Sc5OsSb3 [P63/mcm] / r2SCAN meta-GGA / crystallographic density Dx 6.61 g/cm³ / decomposition energy ΔEd (compound minus competing phases) 116 meV per atom / cohesive energy 4.78 eV atom⁻¹ / N(EF) 0.61 per eV per atom
RbFeF₄ [P4/mmm] / r2SCAN meta-GGA / crystallographic density Dx 3.74 g/cm³ / decomposition energy ΔEd (compound minus competing phases) 14 meV per atom / cohesive energy 4.29 eV atom⁻¹